| Compound | Symmetry | Method | Result |
|---|---|---|---|
| monoclinic Ta<sub>3</sub>Pt<sub>2</sub>Ni | P2<sub>1</sub>/m | PBEsol | formation energy -0.41 eV per atom |
| W5Mo4 | I4/mmm | r²SCAN | average volume per atom 15.8 Å³ per atom |